DFT results

| formula | system | method | remark | calculated density [g cm⁻³] | cell edge length parallel to the unique axis [angstrom] |
|---|---|---|---|---|---|
| solid Pb(C11H21Si2)2 (C11H21Si2 has SMILES C[Si](C)(C)c1cc[c-]([Si](C)(C)C)c1) | molecular crystal, space group P21/c, 4 formula units per primitive cell | rev-vdW-DF2 | - | 1.440 | 20.998 |
| solid Ti(iPr-amd)2Cl2 | molecular solid in P21/c, primitive cell of 8 formula units, assumed to pack like the corresponding zirconium compound | rev-vdW-DF2 | the crystal wasn't fully relaxed | 1.298 | 30.318 |